Simulation summary

## C20H14CdN16S2 [P-1]
r2SCAN+rVV10 results
electric field gradient Vzz at Cd: 4.17 ×10²¹ V/m²
cadmium electric field gradient (EFG) asymmetry parameter: 0.92
electric field gradient Vzz at S: 21.1 ×10²¹ V/m²
sulfur electric field gradient (EFG) asymmetry parameter: 0.07
magnitude of the S quadrupole coupling constant: 35.4 MHz
highest zero-field quadrupole resonance frequency of the S nuclei: 17.7 MHz

## In6IrO12 [R-3]
DFT (r2SCAN) results
electric field gradient Vzz at In: -15.8 ×10²¹ V/m²
indium electric field gradient (EFG) asymmetry parameter: 0.44
magnitude of the In quadrupole coupling constant: 294 MHz
highest zero-field quadrupole resonance frequency of the In nuclei: 48.3 MHz

## KAlO2 [Fd-3m]
DFT (r2SCAN) results
electric field gradient Vzz at K: 0.00 ×10²¹ V/m²
electric field gradient Vzz at Al: 0.00 ×10²¹ V/m²
electric field gradient Vzz at O: 2.12 ×10²¹ V/m²
oxygen electric field gradient (EFG) asymmetry parameter: 0.00
magnitude of the O quadrupole coupling constant: 1.31 MHz
highest zero-field quadrupole resonance frequency of the O nuclei: 0.393 MHz

## Sr2MgCu4Si3 [P-4m2]
DFT (r2SCAN) results
electric field gradient Vzz at Sr: 2.88 ×10²¹ V/m²
strontium electric field gradient (EFG) asymmetry parameter: 0.28
magnitude of the Sr quadrupole coupling constant: 21.3 MHz
highest zero-field quadrupole resonance frequency of the Sr nuclei: 3.52 MHz
electric field gradient Vzz at Mg: 1.37 ×10²¹ V/m²
magnesium electric field gradient (EFG) asymmetry parameter: 0.00